* clean bixbyite Y2O3(111), reaction YCl3(CO)* + 3 H* (on O) → Y vacancy holding 3 H + YCl3(CO)(g) at a top Y atom (originally bonded to 5 O), 1.94 nm² cell: r²SCAN+rVV10 (remark: not checked against measurements; a state may be metastable) desorption energy of the volatile etch product 6.91 eV
* hexagonal Ru (P63/mmc, #194), pair of Cu atoms, each substituting for Ru,, 96-site supercell, 2.63 Å apart, on lattice sites 2.65 Å apart, sharing 4 host neighbours: RPBE on rescaled r²SCAN geometries (remark: the same calculation in r2SCAN missed its lab check on indium's pairs in Cu and Ag) binding energy of the complex (positive if association is favoured) 0.217 eV
* gaseous Mo(CO)4(py), name: tetracarbonyl(pyridine)molybdenum: G0W0@ωB97X-D3(BJ)//ωB97X-D3(BJ) (remark: not checked against measurements) binding energy of occupied level 7 counted down from the HOMO, degenerate levels counted once 13.6 eV, binding energy of occupied level 8 counted down from the HOMO, degenerate levels counted once 14.0 eV, binding energy of occupied level 9 counted down from the HOMO, degenerate levels counted once 14.1 eV, binding energy of occupied level 10 counted down from the HOMO, degenerate levels counted once 14.4 eV, binding energy of occupied level 11 counted down from the HOMO, degenerate levels counted once 15.0 eV, binding energy of occupied level 12 counted down from the HOMO, degenerate levels counted once 15.0 eV
* the third transition state in the aqueous cleavage of the Si-N bond of Si(OSiH3)(NH2)2-NHSiH3 (a cluster model of silicon oxynitride) by water (helped by NH3), 3 further explicit waters, etchant at 1 mol/L, associative path; at this point: H transfer: B3LYP-D4/C-PCM Si–N distance to the leaving group 1.743 Å, absolute value of the imaginary frequency 1060 1/cm
* H at an interstitial site in amorphous In-Si oxide (In:Si = 5:1 at. ratio): DD-PBE0 (remark: a learned potential made the glass; not checked against measurements; some of its traps are shallow in r2SCAN, and may ionise in a larger cell) σ over samples of E(+1/-1), each charge state at its most stable site 0.09 eV
* pristine gold (111) substrate, surface Au atom (bonded to 9 Au, and to Si of the adsorbate; 0.1 Å above the adsorbate-free surface's top heavy atom) beside the adsorbed product of the step SiH2Cl2 → SiH2Cl* + Cl*, coverage 0.86 per nm²: r²SCAN ΔSCF on r²SCAN+rVV10 geometries (remark: its lab check passed, but had no case like this; the real surface's full reconstruction is left out; the product may have lower forms) BE(Au 4f7/2) relative to the Fermi edge with single-line experimental calibration 84.27 eV, ΔE_B(Au 4f7/2) relative to the substrate line 0.33 eV, initial-state component of the Au 4f7/2 binding energy shift with respect to the substrate line 0.53 eV, final-state (screening) contribution to the Au 4f7/2 binding energy shift from the substrate line -0.20 eV
* monoclinic HfO2(-111) fluorinated to 18.3 F atoms/nm², As atom (bonded to 3 H, and to Hf of the surface) of intact adsorbed AsH3, coverage 0.76 per nm²: r²SCAN+rVV10 (remark: the surface is metastable, as it has a lower form; a bond of the surface opens) As-H bond distance 1.50 Å, bond length between adsorbate As and surface Hf 3.07 Å, z coordinate relative to the highest non-hydrogen atom of the slab without adsorbate 0.8 Å
* a single Mo adatom on Al(111) with Pt in a quarter of its top layer: r²SCAN+rVV10 (remark: this method missed its lab check on metal adatoms; the added element's arrangement is assumed; one such structure, met by chance) adsorption energy referenced to the free atom, for the incorporated or reconstructed state -6.287 eV
* monoclinic P21/c HfO2 doped with 12.5% Ti on the cation sites, clamped to the polar phase's (001) plane at -2% biaxial strain, in its own lowest orientation, one quasi-random Hf28Ti4O64 cell: r²SCAN+rVV10 (remark: not checked against measurements) relative energy (polar Pca2_1 film = 0) -45.0 meV per formula unit
* zinc-blende ZnS(110), one H2S per top Zn site, one third split into SH and H, reaction S-H* + WF6 → S-WF5* + HF (first ligand exchange), 1.22 nm² cell: transition-state theory on r²SCAN+rVV10 (remark: this method missed its lab check on barriers; the reference surface relaxed to a lower form) common logarithm of the rate constant in s⁻¹ for the adsorbed reactant to cross the barrier at 300 °C 5.2, common logarithm of the rate constant in s⁻¹ for the adsorbed reactant to cross the barrier at 400 °C 6.3
* O vacancy with one H inside, in amorphous InLaO (cation ratio In:La = 5:1), charge +1, with H bonded to In at 1.97 Å, In at 2.12 Å, and 2.64 Å from the nearest O: r2SCAN (remark: a learned potential made the glass; this method's wavenumbers just missed their lab check) top harmonic frequency among the H vibrations 1212 1/cm, q_Bader(H) -0.53 e
* amorphous In-Ga-Zn oxide (In:Ga:Zn = 2:3:1), O atom (bonded to 3 In; 3.71 Å from the defect) at an O vacancy holding one H (charge +1; as H on metal; the missing O was bonded to 2 In and 1 Ga; nearest metals Ga at 1.9 Å, In at 1.9 Å, In at 2.5 Å, Ga at 2.9 Å and Zn at 3.0 Å): r2SCAN (remark: not checked against measurements; a learned potential made the glass; without the cell's charged background, about 0.2 eV higher per unit of positive charge; with the core hole its sign may differ) initial-state O 1s core-level binding energy shift relative to the O average in the defect-free film -0.32 eV, O 1s BE shift (initial state only, same atom, defective minus pristine) 0.08 eV
* wurtzite GaN, Fe at the Ga position complexed with Mg at the Ga position, charge 0, spin 2, about Cs symmetry, nucleus: Ga with 4 N at 1.93 to 1.96 Å, 3.2 Å from the atom with the most spin, mean of 2 alike: PBEsol on HSE06 geometries ⁶⁹Ga quadrupole coupling constant 9.74 MHz, integrated spin magnetization in the atom's Voronoi volume 0.021 electrons
* α-Al2O3(0001) hydroxylated to 15.3 bridging OH/nm², reaction O-H* + P(NMe2)3 → O-P(NMe2)2* + HNMe2 (first ligand exchange), 1.37 nm² cell: r²SCAN+rVV10 (remark: charges from the smooth valence density) net Bader charge of the reacting O at the TS -1.50 e, net Bader charge of the reacting H at the TS 0.52 e, net Bader charge of the reacting P at the TS 1.86 e, net Bader charge of the reacting N at the TS -1.17 e
* beta-Ga2O3, N at the O position complexed with Zn at the Ga position, charge 0, on the O site with 3 Ga at 1.84 to 1.94 Å and the Ga site with 4 O at 1.84 to 1.87 Å: r2SCAN (remark: such values missed their lab check, which had only other elements) initial-state Ga 2p core-level shift ΔE_B with respect to the perfect crystal for the atom at 2.3 Å from the defect centre 0.09 eV, initial-state Ga 2p core-level shift ΔE_B with respect to the perfect crystal for the atom at 2.6 Å from the defect centre 0.01 eV, initial-state Ga 2p core-level shift ΔE_B with respect to the perfect crystal for the atom at 3.1 Å from the defect centre 0.54 eV, initial-state Ga 2p core-level shift ΔE_B with respect to the perfect crystal for the atom at 3.8 Å from the defect centre 0.54 eV, initial-state Ga 2p core-level shift ΔE_B with respect to the perfect crystal for the atom at 3.9 Å from the defect centre -0.28 eV
* gas-phase protolysis NiCp2 + CH3SH → Ni(CH3S)Cp + CpH: PW6B95-D3(BJ)//ωB97X-D3(BJ) (remark: the same calculation in ωB97M-V missed its lab check on activation energies) activation enthalpy at 298 K relative to the separated reactants on the triplet surface 72.3 kJ/mol